DFT (r2SCAN) predicts that Mg2PbCl6 (P-31m) has a volume of 26.9 A^3/atom. DFT (r2SCAN) predicts that Sn4V6YSb2 (P6/mmm) (without spin polarization) has a volume of 18.4 A^3/atom.